DFT results

Calculations on Pnma Ni3B(001) on Pmc21 AlGaN2(010) [wurtzite (10-10)] with r2SCAN+rVV10 yield a shortest interatomic distance across the interface of 1.45 Å and an interface dipole of 1.10 eV. With r2SCAN+rVV10, we obtain for the cubic BaNbO3(100)/cubic argon(100) interface a shortest interatomic distance across the interface of 2.98 Å and an interface dipole of 0.789 eV.